r2SCAN+rVV10 run on V4SiTe8 (F-43m) finished: mean net atomic charge of V from Bader analysis = 1.13 e, mean net atomic charge of Si from Bader analysis = 0.62 e, mean net atomic charge of Te from Bader analysis = -0.64 e
r2SCAN+U+rVV10 shifted to the HSE06 gap run on Na2Mn2(C2O4)3·2H2O (P2_1/c) finished: direct absorption onset at α = 1 μm⁻¹ = 4.19 eV, computed onset energy in excess of the band gap Eg = 0.13 eV, direct absorption onset at α = 10 μm⁻¹ = 5.83 eV, direct absorption coefficient at 589 nm = 0.00 per μm, theoretical maximum power conversion efficiency of a 0.5 μm thick solar cell from direct absorption = 0.0 %
r2SCAN run on PtPd2Mg3Sc3 (P-62m) finished: ωp = 3.33 eV, √⟨v_F²⟩ = 3.43 ×10⁵ m/s, λ × ρ0 = 16.7 ×10⁻¹⁶ Ω m², lowest free-carrier plasma energy = 2.57 eV, maximum plasma frequency = 4.48 eV, product of bulk resistivity and mean free path (ρ0λ) along the optimal axis = 8.96 ×10⁻¹⁶ Ω m²
r2SCAN run on Cr2PbK2O8 (R-3m) finished: mean net atomic charge of K from Bader analysis = 0.88 e, mean net atomic charge of Pb from Bader analysis = 1.59 e, mean net atomic charge of Cr from Bader analysis = 2.17 e, mean net atomic charge of O from Bader analysis = -0.96 e
r2SCAN run on Sr2Ni4SbAs3 (P-4m2) finished: bare Drude plasma energy = 3.73 eV, minimum unscreened plasma energy over polarizations = 2.38 eV, first (lowest) plasmon energy = 15.16 eV, Q_LSP (−ε′/ε″) at 633 nm = 0.36, solar absorptivity of the opaque material = 45 %, luminous transmittance of a 10 nm thick film = 51 %
r2SCAN run on Cu3IrSc4 (P4/mmm) finished: formation enthalpy = -0.5 eV per atom
r2SCAN+rVV10 run on MoTe2 (P-6m2) finished: mean net atomic charge of Mo from Bader analysis = 0.68 e, mean net atomic charge of Te from Bader analysis = -0.34 e
r2SCAN run on Ti3Ga2Al (Cmmm) finished: bare Drude plasma energy = 4.87 eV, minimum unscreened plasma energy over polarizations = 4.32 eV, first (lowest) plasmon energy = 16.36 eV, solar absorptivity of the opaque material = 46 %, luminous transmittance of a 10 nm thick film = 27 %, width of the photon-energy range with hyperbolic dispersion = 0.00 eV
r2SCAN+U run on Co2CsP6O18 (C2/m) finished: electron occupation of the 2p subshell per oxygen atom = 4.9, occupied O 2p band center relative to the Fermi level = -4.09 eV
r2SCAN+rVV10 run on Nb3SeI6Br (P3m1) finished: energy separation between the two highest valence bands = 0.00 eV
r2SCAN run on Ca6Sr5Ba (Immm) finished: Vzz at the Ba nucleus = -1.83 ×10²¹ V/m², quadrupole asymmetry parameter for barium = 0.54, magnitude of e²qQ/h at the Ba site = 10.4 MHz, highest nuclear quadrupole resonance frequency of barium = 5.47 MHz
r2SCAN run on K3TcO2C4N4 (P-1) finished: electron occupation of the 3p subshell per potassium atom = 6.0, occupied K 3p band centre relative to the VBM = -11.74 eV, electron occupation of the 4d subshell per technetium atom = 5.0, occupied Tc 4d band centre relative to the VBM = -3.22 eV, electron occupation of the 2p subshell per carbon atom = 2.5, occupied C 2p band centre relative to the VBM = -3.06 eV
r2SCAN run on PdMn2S4 (Fd-3m) finished: site-projected magnetic moment of Mn = 3.41 μ_B, site-projected magnetic moment of Pd = -0.45 μ_B, site-projected magnetic moment of S = -0.15 μ_B
r2SCAN+U run on Mn2BiSrO6 (Cm) finished: G-modulus = 75.5 GPa, elastic modulus (E) = 193 GPa, Poisson's coefficient ν = 0.27, density = 7.12 g/cc, bulk modulus = 141 GPa, universal anisotropy index A^U = 0.28
r2SCAN run on AuP3 (Pmmn) finished: imaginary dielectric function ε2 (interband only) at 0.5 eV = 40, imaginary dielectric function ε2 (interband only) at 0.75 eV = 22, imaginary dielectric function ε2 (interband only) at 1 eV = 15, imaginary dielectric function ε2 (interband only) at 1.25 eV = 8.1, imaginary dielectric function ε2 (interband only) at 1.5 eV = 6.3, imaginary dielectric function ε2 (interband only) at 2 eV = 8.1
r2SCAN run on Ru3Zr3SiP2 (P-62m) finished: real part of the dielectric function at 633 nm = 17, imaginary part of the dielectric function at 633 nm = 25
r2SCAN run on Fe4P3 (C2/m) finished: nearest-neighbour bond length d(Fe–P) = 2.17 Å
r2SCAN+rVV10 run on KSn2Br5 (I4/mcm) finished: Vzz at the K nucleus = 0.39 ×10²¹ V/m², quadrupole asymmetry parameter for potassium = 0.00, magnitude of e²qQ/h at the K site = 0.564 MHz, highest nuclear quadrupole resonance frequency of potassium = 0.282 MHz, Vzz at the Sn nucleus = 12.1 ×10²¹ V/m², quadrupole asymmetry parameter for tin = 0.67
r2SCAN run on CaPtB2O6 (R-3) finished: energy separation between the two highest valence bands = 0.29 eV
r2SCAN run on SnCu2P (Pmmn) finished: nearest-neighbour bond length d(Cu–P) = 2.38 Å, nearest-neighbour bond length d(Cu–Sn) = 2.74 Å
r2SCAN run on Al8GaRh2 (C2/m) finished: mean atomic volume = 15 A^3/atom
GW (G0W0@r2SCAN) run on beta-NiB4O7 finished: computed bandgap = 5.4 eV
r2SCAN+U run on FeLi5O4 (Pbca) finished: nearest-neighbour bond length d(Fe–O) = 1.88 Å, nearest-neighbour bond length d(Li–O) = 1.90 Å
r2SCAN+rVV10 shifted to the HSE06 gap run on ZrMnCs2S4 (Fddd) finished: direct absorption onset at α = 1 μm⁻¹ = 3.34 eV, computed onset energy in excess of the band gap Eg = 0.53 eV, direct absorption onset at α = 10 μm⁻¹ = 4.37 eV, direct absorption coefficient at 589 nm = 0.00 per μm, theoretical maximum power conversion efficiency of a 0.5 μm thick solar cell from direct absorption = 0.9 %